DFT results

* PdGeS2Se (C2/m), P substituting for S (2-fold site), 1 in 12: r2SCAN+rVV10 substitution energy 1.7 eV